{"compound": "HgMg2S3", "space_group": "P3m1, no. 156", "method": "PET-OMat-S (machine-learned potential)", "elastic constant C44 [GPa]": 16.13, "Poisson's ratio (Hill average)": 0.347, "longitudinal speed of sound in a polycrystal [km/s]": 4.421, "transverse speed of sound in a polycrystal [km/s]": 2.142, "elastic Debye temperature [K]": 247.2}
{"compound": "Ni2Co4Al3", "space_group": "P-3m1, no. 164", "system": "fixed Ti2Co4Al3 cell", "method": "PBEsol", "elastic constant C44 [GPa]": 34.11, "largest spin moment on one atom [μB]": 1.168}
{"compound": "Zr4Ta4TeSe3", "space_group": "I4mm, no. 107", "method": "rVV10", "elastic constant C44 [GPa]": 28.39, "Poisson's ratio (Hill average)": 0.235, "longitudinal speed of sound in a polycrystal [km/s]": 3.664, "transverse speed of sound in a polycrystal [km/s]": 2.157, "elastic Debye temperature [K]": 254.8}
{"compound": "Co7Au2", "space_group": "P-31m", "method": "SevenNet-l3i5 (machine-learned potential)", "elastic constant C44 [GPa]": 59.83, "Poisson's ratio (Hill average)": 0.342, "longitudinal speed of sound in a polycrystal [km/s]": 4.234, "transverse speed of sound in a polycrystal [km/s]": 2.076, "elastic Debye temperature [K]": 295.5}
{"compound": "Ru4NiAl3", "space_group": "P4/mmm, no. 123", "method": "MACE-MPA-0 (machine-learned potential)", "elastic constant C44 [GPa]": 124.4, "highest zone-centre vibration of the computed cell [cm⁻¹]": 286.8, "Poisson's ratio (Hill average)": 0.272, "longitudinal speed of sound in a polycrystal [km/s]": 6.401, "transverse speed of sound in a polycrystal [km/s]": 3.582, "elastic Debye temperature [K]": 501.4}
{"compound": "CaIn2PbCl6", "space_group": "R3, no. 146", "method": "PET-OMAD-S (machine-learned potential)", "elastic constant C44 [GPa]": 8.70, "Poisson's ratio (Hill average)": 0.375, "longitudinal speed of sound in a polycrystal [km/s]": 2.750, "transverse speed of sound in a polycrystal [km/s]": 1.228, "elastic Debye temperature [K]": 131.3}
{"compound": "CaPuO4", "space_group": "R-3m", "method": "PBEsol", "elastic constant C44 [GPa]": 85.78, "Poisson's ratio (Hill average)": 0.353, "longitudinal speed of sound in a polycrystal [km/s]": 5.170, "transverse speed of sound in a polycrystal [km/s]": 2.462, "elastic Debye temperature [K]": 357.6}
{"compound": "ScHfAs", "space_group": "P4/nmm, no. 129", "method": "PET-OMAD-S (machine-learned potential)", "elastic constant C44 [GPa]": 50.88, "Poisson's ratio (Hill average)": 0.300, "longitudinal speed of sound in a polycrystal [km/s]": 4.352, "transverse speed of sound in a polycrystal [km/s]": 2.326, "elastic Debye temperature [K]": 287.8}
{"compound": "NiPt6In", "space_group": "P4/mmm, no. 123", "method": "PET-OMat-S (machine-learned potential)", "elastic constant C44 [GPa]": 69.08, "Poisson's ratio (Hill average)": 0.379, "longitudinal speed of sound in a polycrystal [km/s]": 3.912, "transverse speed of sound in a polycrystal [km/s]": 1.729, "elastic Debye temperature [K]": 232.7}
{"compound": "Fe6Cu3PdIr2", "space_group": "P4/mmm, no. 123", "method": "PET-OMat-S (machine-learned potential)", "elastic constant C44 [GPa]": 115.2, "Poisson's ratio (Hill average)": 0.270, "longitudinal speed of sound in a polycrystal [km/s]": 4.902, "transverse speed of sound in a polycrystal [km/s]": 2.752, "elastic Debye temperature [K]": 391.1}
{"compound": "rhombohedral double perovskite Ba2BiSbO6", "method": "MACE-MPA-0 (machine-learned potential)", "remark": "doubtful: the cell is unstable against strain in DFT", "elastic constant C44 [GPa]": 49.08, "Poisson's ratio (Hill average)": 0.338, "longitudinal speed of sound in a polycrystal [km/s]": 5.012, "transverse speed of sound in a polycrystal [km/s]": 2.481, "elastic Debye temperature [K]": 326.9}
{"compound": "Cd3HgSSe3", "space_group": "P3m1", "method": "Stillinger-Weber (force field)", "elastic constant C44 [GPa]": 26.85, "Poisson's ratio (Hill average)": 0.277, "longitudinal speed of sound in a polycrystal [km/s]": 3.929, "transverse speed of sound in a polycrystal [km/s]": 2.183, "elastic Debye temperature [K]": 241.2}
{"compound": "HfCo2NiSi5", "space_group": "P3m1, no. 156", "method": "MACE-MPA-0 (machine-learned potential)", "elastic constant C44 [GPa]": 53.62, "Poisson's ratio (Hill average)": 0.345, "longitudinal speed of sound in a polycrystal [km/s]": 6.191, "transverse speed of sound in a polycrystal [km/s]": 3.012, "elastic Debye temperature [K]": 416.2}
{"compound": "NbGe7C8", "space_group": "P3m1, no. 156", "method": "PET-OMat-S (machine-learned potential)", "elastic constant C44 [GPa]": 78.58, "Poisson's ratio (Hill average)": 0.227, "longitudinal speed of sound in a polycrystal [km/s]": 7.301, "transverse speed of sound in a polycrystal [km/s]": 4.338, "elastic Debye temperature [K]": 616.1}
{"compound": "La2Pd6In", "space_group": "P-3m1", "method": "SevenNet-0 (machine-learned potential)", "elastic constant C44 [GPa]": 16.98, "Poisson's ratio (Hill average)": 0.407, "longitudinal speed of sound in a polycrystal [km/s]": 3.553, "transverse speed of sound in a polycrystal [km/s]": 1.404, "elastic Debye temperature [K]": 172.7}
{"compound": "Al3B4N6As", "space_group": "R3m, no. 160", "method": "PET-MAD-S 1.6 (machine-learned potential)", "elastic constant C44 [GPa]": 73.10, "Poisson's ratio (Hill average)": 0.317, "longitudinal speed of sound in a polycrystal [km/s]": 9.656, "transverse speed of sound in a polycrystal [km/s]": 4.995, "elastic Debye temperature [K]": 802.4}
{"compound": "CdHg4Se2Te3", "space_group": "I-4m2, no. 119", "method": "PBEsol", "elastic constant C44 [GPa]": 19.54, "Poisson's ratio (Hill average)": 0.361, "longitudinal speed of sound in a polycrystal [km/s]": 2.910, "transverse speed of sound in a polycrystal [km/s]": 1.356, "elastic Debye temperature [K]": 142.8}
{"compound": "Zr3Pt4Sb2As2", "space_group": "I-42m, no. 121", "method": "MACE-MPA-0 (machine-learned potential)", "elastic constant C44 [GPa]": 38.47, "Poisson's ratio (Hill average)": 0.363, "longitudinal speed of sound in a polycrystal [km/s]": 4.017, "transverse speed of sound in a polycrystal [km/s]": 1.863, "elastic Debye temperature [K]": 222.2}
{"compound": "In2GeTe", "space_group": "I-42d, no. 122", "method": "PET-OMat-S (machine-learned potential)", "elastic constant C44 [GPa]": 25.02, "Poisson's ratio (Hill average)": 0.271, "longitudinal speed of sound in a polycrystal [km/s]": 3.369, "transverse speed of sound in a polycrystal [km/s]": 1.887, "elastic Debye temperature [K]": 192.7}
{"compound": "CuCdZn2O4", "space_group": "P3m1, no. 156", "method": "MACE-MPA-0 (machine-learned potential)", "elastic constant C44 [GPa]": 17.25, "Poisson's ratio (Hill average)": 0.401, "longitudinal speed of sound in a polycrystal [km/s]": 4.991, "transverse speed of sound in a polycrystal [km/s]": 2.028, "elastic Debye temperature [K]": 288.7}
{"compound": "TaTi5Fe4Cu2", "space_group": "I4/mmm", "method": "MACE-MPA-0 (machine-learned potential)", "elastic constant C44 [GPa]": 66.19, "Poisson's ratio (Hill average)": 0.329, "longitudinal speed of sound in a polycrystal [km/s]": 5.441, "transverse speed of sound in a polycrystal [km/s]": 2.749, "elastic Debye temperature [K]": 383.7}
{"compound": "Au8Li", "space_group": "I4/mmm", "system": "on the lattice of Pt8Li", "method": "MACE-MPA-0 (machine-learned potential)", "elastic constant C44 [GPa]": 81.92, "Poisson's ratio (Hill average)": 0.412, "longitudinal speed of sound in a polycrystal [km/s]": 4.258, "transverse speed of sound in a polycrystal [km/s]": 1.646, "elastic Debye temperature [K]": 224.6}
{"compound": "WVO4", "space_group": "I4_1md, no. 109", "method": "MACE-MPA-0 (machine-learned potential)", "remark": "doubtful: it relaxed to a cell whose proportions differ from the given one's by over 8%", "elastic constant C44 [GPa]": 78.29, "Poisson's ratio (Hill average)": 0.315, "longitudinal speed of sound in a polycrystal [km/s]": 6.171, "transverse speed of sound in a polycrystal [km/s]": 3.205, "elastic Debye temperature [K]": 473.1}
{"compound": "Hg3ZnSe2Te2", "space_group": "R3m, no. 160", "method": "LDA", "elastic constant C44 [GPa]": 15.50, "Poisson's ratio (Hill average)": 0.375, "longitudinal speed of sound in a polycrystal [km/s]": 3.385, "transverse speed of sound in a polycrystal [km/s]": 1.514, "elastic Debye temperature [K]": 166.1}
{"compound": "Sr2CuGe", "space_group": "R3m, no. 160", "method": "PBEsol", "remark": "doubtful: differences from other cells or methods may come from unequal k-meshes, smearings or other settings", "elastic constant C44 [GPa]": 4.02}
{"compound": "PtNi4", "space_group": "I4/mmm, no. 139", "method": "SevenNet-l3i5 (machine-learned potential)", "elastic constant C44 [GPa]": 113.0, "Poisson's ratio (Hill average)": 0.349, "longitudinal speed of sound in a polycrystal [km/s]": 5.306, "transverse speed of sound in a polycrystal [km/s]": 2.555, "elastic Debye temperature [K]": 373.4}
{"compound": "CdAg3", "space_group": "Pm-3m, no. 221", "method": "vdW-DF-cx", "elastic constant C44 [GPa]": 57.70, "Poisson's ratio (Hill average)": 0.362, "longitudinal speed of sound in a polycrystal [km/s]": 3.775, "transverse speed of sound in a polycrystal [km/s]": 1.755, "elastic Debye temperature [K]": 226.1}
{"compound": "AgGaSe2 (silver selenogallate)", "space_group": "P-4m2, no. 115", "experiment": "AgGaSe2 (chalcopyrite, I-42d): Debye temperature = 156 K", "method": "PBEsol", "elastic constant C44 [GPa]": 24.24, "Poisson's ratio (Hill average)": 0.366, "longitudinal speed of sound in a polycrystal [km/s]": 3.878, "transverse speed of sound in a polycrystal [km/s]": 1.781, "elastic Debye temperature [K]": 205.8}
{"compound": "CsNaOsO4", "space_group": "I-4, no. 82", "method": "MACE-MPA-0 (machine-learned potential)", "elastic constant C44 [GPa]": 2.22, "Poisson's ratio (Hill average)": 0.372, "longitudinal speed of sound in a polycrystal [km/s]": 2.367, "transverse speed of sound in a polycrystal [km/s]": 1.068, "elastic Debye temperature [K]": 124.6}
{"compound": "Al6P2AsSb3", "space_group": "P3m1", "method": "SevenNet-l3i5 (machine-learned potential)", "elastic constant C44 [GPa]": 22.79, "Poisson's ratio (Hill average)": 0.306, "Vickers hardness (empirical estimate) [GPa]": 3.869, "longitudinal speed of sound in a polycrystal [km/s]": 5.059, "transverse speed of sound in a polycrystal [km/s]": 2.676, "elastic Debye temperature [K]": 301.9}
{"compound": "Fe2NiAlC", "space_group": "P4/mmm, no. 123", "method": "r2SCAN", "remark": "doubtful", "elastic constant C44 [GPa]": 76.63, "orbital moment of the most magnetic element [μB]": 0.030, "Poisson's ratio (Hill average)": 0.306, "longitudinal speed of sound in a polycrystal [km/s]": 6.704, "transverse speed of sound in a polycrystal [km/s]": 3.543, "elastic Debye temperature [K]": 533.9}
{"compound": "CuAl8", "space_group": "I4/mmm, no. 139", "method": "PET-OMat-S (machine-learned potential)", "elastic constant C44 [GPa]": 27.56, "Poisson's ratio (Hill average)": 0.348, "longitudinal speed of sound in a polycrystal [km/s]": 5.926, "transverse speed of sound in a polycrystal [km/s]": 2.864, "elastic Debye temperature [K]": 381.9}